With PBEsol, we obtain for a neutral vacancy on the Ag sublattice (5-fold site) in Ba2AuAg3Sn4 in P-4m2, #115 (30-atom host supercell) (remark: doubtful: it relaxed to a cell whose proportions differ from the given one's by over 8%) a density of states within about 0.4 eV of the Fermi level of 0.503 states/eV per atom.